{"compound": "Ba2MoO6Y(210) slab", "space_group": "Fm-3m, #225", "method": "r2SCAN meta-GGA", "work function Φ [eV]": 2.43}
{"compound": "NiO15V9(10-1) slab", "space_group": "P-1, #2", "method": "r2SCAN+rVV10", "work function Φ [eV]": 3.55}
{"compound": "La2Te(10-14) slab", "space_group": "R-3m, #166", "method": "r2SCAN+rVV10", "work function Φ [eV]": 2.98}
{"compound": "ordered Hf0.5Ti0.5Rh(212) slab", "space_group": "P4/mmm, #123", "method": "r2SCAN meta-GGA", "work function Φ [eV]": 3.85}
{"compound": "MgPd5Sb", "space_group": "P4/mmm", "system": "(101) surface", "method": "r2SCAN meta-GGA", "work function Φ [eV]": 4.52}
{"compound": "BCo2GdNi2(021) slab", "space_group": "Cmmm, #65", "method": "r2SCAN meta-GGA", "work function Φ [eV]": 3.65}
{"compound": "Au6InMg3(10-1) slab", "space_group": "P2_1/m, #11", "method": "r2SCAN meta-GGA", "work function Φ [eV]": 4.50}
{"compound": "HoRh2Sn(213) slab", "space_group": "I4/mmm, #139", "method": "r2SCAN meta-GGA", "work function Φ [eV]": 3.40}
{"compound": "CsCl-type PdSc(111) slab", "method": "r2SCAN+rVV10", "work function Φ [eV]": 3.49}
{"compound": "MnPtZn2(012) slab", "space_group": "Pmmn, #59", "method": "r2SCAN meta-GGA", "work function Φ [eV]": 4.20}
{"compound": "Pd20Sb7(12-32) slab", "space_group": "R-3, #148", "method": "r2SCAN+rVV10", "work function Φ [eV]": 4.71}
{"compound": "As2CrTi(01-11) slab", "space_group": "P-3m1, #164", "method": "r2SCAN meta-GGA", "work function Φ [eV]": 4.11}